Computed values

According to r²SCAN, an extra Li atom in amorphous Sc2O3 (charge +1, mean over cells) (remark: not checked against measurements; a learned potential made the glass) has a barrier to migrate 10 Å from its lowest site of 1.31 eV.
At the ωB97M-V//ωB97X-D3(BJ) level, the gas-phase dissociation MoCp2(OH)2⁺ → MoCp(OH)2⁺ + Cp (remark: not checked against measurements; a ground state's spin is unsure) shows a dissociation energy at 0 K of 2.38 eV.
According to PBE0-D3(BJ)//ωB97X-D3(BJ), the gas-phase dissociative electron attachment e⁻ + Hf(EtCp)(NMe2)2 → Hf(EtCp)(NMe2) + NMe2⁻ (remark: not checked against measurements) has a thermochemical threshold energy at 0 K of 3.53 eV.
According to optB88-vdW//r²SCAN+rVV10, CF3COOH adsorbed on Cu(111) (clean surface) (surface cell area 0.88 nm²) (remark: not checked against measurements) has a molecular adsorption energy (negative if bound) of -0.46 eV.
According to ωB97X-D3(BJ), gaseous BiBr2⁻ (triplet, anion of: bismuth dibromide) has a Hirshfeld charge on the Bi atom of 0.04 e, a Hirshfeld charge on each Br atom of -0.52 e, a Hirshfeld spin population on the Bi atom of 1.79 and a Hirshfeld spin population on each Br atom of 0.10.
According to HSE06-D3//r²SCAN+rVV10, CH4 adsorbed on bare rutile TiO2(110) (coverage 0.87 per nm², intact) (remark: depends on the slab's thickness) has an adsorption energy (negative if bound) of -0.33 eV.
According to r²SCAN ΔSCF on r²SCAN+rVV10 geometries, a Cl atom (in C3H7ClSi; bonded to Si, and to Co of the surface) of reacted Si(nPr)Cl3 (split into C3H7ClSi (on Co) and 2 × Cl (on Co)) on bare Co(0001) (coverage 1.19 per nm²) (remark: its lab check passed, but had no case like this; other products may be lower) has a core-level Cl 2p3/2 binding energy (from the Fermi level, calibrated to one measured line) of 198.74 eV.
According to B3LYP-D4/C-PCM with no outer waters, aqueous [TaF7]²⁻ (capped trigonal prismatic, singlet) has a highest harmonic wavenumber of 604 cm-1.
At the HSE06 on r²SCAN geometries level, a Zn atom (bonded to 4 O; 3.96 Å from the defect) at an O vacancy holding one H (charge +1; as H on metal; the missing O was bonded to 2 In and 1 Zn; nearest metals In at 1.7 Å, In at 2.4 Å, Ga at 3.1 Å, Zn at 3.3 Å and In at 3.6 Å) in reduced-density amorphous InGaZnO4 (ρ = 4.75 g cm⁻³) (remark: such values missed their lab check; a learned potential made the glass) shows a quadrupole coupling C_Q of ⁶⁷Zn of 33.8 MHz.
At the LAK on r²SCAN geometries level, an In atom (bonded to 5 O; 3.15 Å from the defect) at an O vacancy (charge +2; the missing O was bonded to 3 In; nearest metals In at 2.6 Å, In at 2.6 Å, In at 2.7 Å, In at 3.1 Å and In at 3.5 Å) in amorphous indium gallium zinc oxide with an atomic ratio of In:Ga:Zn = 3:1:1 (remark: such values missed their lab check, which had only other elements; a learned potential made the glass) shows a quadrupole coupling C_Q of ¹¹⁵In of -108 MHz.
At the DD-r²SCAN level, Ru_i in GaN (total magnetic moment 1 μB for q = +1 and 0 μB for q = 0, metastable configuration at q = +1) (remark: one charge is never the lowest (negative U); the spin is unsure) shows a mass-weighted displacement ΔQ between the charge states (+1/0) of 1.29 amu^½ Å and a largest displacement of an atom between the charge states (+1/0) of 0.10 Å.
According to r²SCAN, cleavage along the (211) plane of NaCl (Fm-3m, No. 225) (cleaved between atomic layers 1.14 Å apart, each surface terminated by both Na and Cl) has a traction (at a rigid opening of 0.15 Å) of 2.48 GPa, a traction (at a rigid opening of 0.3 Å) of 4.34 GPa, a traction (at a rigid opening of 0.45 Å) of 5.29 GPa, a traction (at a rigid opening of 0.6 Å) of 5.88 GPa, a traction (at a rigid opening of 0.8 Å) of 6.20 GPa and a traction (at a rigid opening of 0.85 Å) of 6.16 GPa.